bilayer CoCl2O8; r2SCAN+rVV10; work of adhesion (Wad) 0.192 J m⁻²; interfacial shear stiffness 54.2 GPa/nm; vertical gap between the layers' outermost atomic centres 0.712 Å
a-Ta0.9Al0.1O1.75N0.44 on Si; r2SCAN with hybrid band edges (remark: a learned potential made the glass; this method failed its lab check); electron tunneling barrier 0.437 eV; hole tunneling barrier 2.794 eV
film of Sb2Te(0001) on BaAl2O4(0001); r2SCAN+rVV10 with HSE06 band edges (remark: this method failed a lab check: a barrier's change between two metals on one substrate); ΦBn 3.22 eV; ΦBp 2.42 eV
SnO2(110) on a TeO2(101) substrate; r2SCAN+rVV10 with HSE06 band edges; hole barrier from SnO2 into TeO2 -1.10 eV; electron barrier from TeO2 into SnO2 -2.37 eV